Calculated properties

ordered In₀.₂₅Sc₀.₇₅N in I4/mmm by DFT-PBEsol → ρ_calc 5.489 g/cm³, mean distance to the closest neighbouring atom 2.230 Å, lattice parameter a 4.516 Å, lattice parameter c 9.069 Å, In-site bond length averaged over the 6 nearest neighbours 2.290 Å
ZrSnO₄ in P2/c by CHGNet 0.3.0 (machine-learned potential) → V/N 14.5 Å³/atom
CuIn₂Al₃O₈ in Cm, -1.6% biaxial strain in the (001) plane by SevenNet-l3i5 (machine-learned potential) → V/N 11.2 Å³/atom
WTaAl₆ in C2/m by SCAN (remark: doubtful: it includes the strain energy of another functional's geometry) → heat of formation -0.23 eV/atom
TiWN2 in P-6m2 by rev-vdW-DF2 → average v_F 2.434 10⁵ m/s
ScFeO₃ in R3m by revTPSS → magnetization M 0.50 μB per atom
MnCoTe₂ in Pmma by SevenNet-l3i5 (machine-learned potential) → G_H 40.69 GPa, VRH-averaged elastic modulus E 110.5 GPa
PtNiGeSi in P2₁/m by DFT-r2SCAN → V/N 14.3 Å³/atom
ordered Hg₀.₅Cd₀.₅S₀.₇₅Se₀.₂₅ in P3m1, -0.5% biaxial strain in the (11-20) plane by DFT-PBEsol → V/N 25.9 Å³/atom
PbGe₃S₄ in Cm by DFT-PBE (remark: doubtful: it includes the strain energy of another functional's geometry) → heat of formation -0.30 eV/atom
Re2MoO9 in Cmmm by LAK (remark: doubtful: it includes the strain energy of another functional's geometry) → heat of formation -1.84 eV/atom
gallium(III) oxide (Ga₂O₃) in R3m by BLYP → computed bandgap energy 2.00 eV [lab value: Ga2O3 (phase not stated): band gap = 4.8 eV (native surface oxide on Ga)]